First-principles data

* O4SZn in Pnma, no. 62: r2SCAN+U, scaled to measurement Mn²⁺ luminescence energy from r2SCAN+U 1.81 eV